Computed values

When Na2ZnSiO4 in Pna21, No. 33 is calculated with DFT-r2SCAN, the elastic stiffness C44 is 54.2 GPa, the elastic stiffness C55 is 51.2 GPa and the elastic stiffness C66 is 20.7 GPa.

We ran DFT-r2SCAN on Sr2Pt2Zn in Immm and found that its elastic stiffness C44 is 25.0 GPa, its elastic stiffness C55 is 25.8 GPa and its elastic stiffness C66 is 41.7 GPa.

We ran DFT-r2SCAN on MgRh2RuO6 (magnesium rhodium ruthenium oxide) in R3, No. 146 and found that its elastic stiffness C15 is -7.3 GPa.

When Ta4MoAs4 (tantalum molybdenum arsenide) in I4/m, No. 87 is calculated with DFT-r2SCAN, the elastic stiffness C11 is 224 GPa, the elastic stiffness C12 is 128 GPa, the elastic stiffness C13 is 76.4 GPa, the elastic stiffness C33 is 242 GPa, the elastic stiffness C44 is 95.5 GPa and the elastic stiffness C66 is 98.4 GPa.